Computed values

formula  symmetry  functional  remark  result
MnIrB2P2  P1, No. 1  r²SCAN  doubtful  DOS within ~0.2 eV of E_F 0.155 states/eV per atom
Cu2AsF  P-4m2, No. 115  revPBE  -  DOS within ~0.2 eV of E_F 0.268 states/eV per atom; avg. Fermi velocity v_F 6.343 10⁵ m/s; elastic stiffness constant C11 54.66 GPa; elastic stiffness constant C12 40.43 GPa; elastic stiffness constant C13 63.12 GPa; elastic stiffness constant C33 163.8 GPa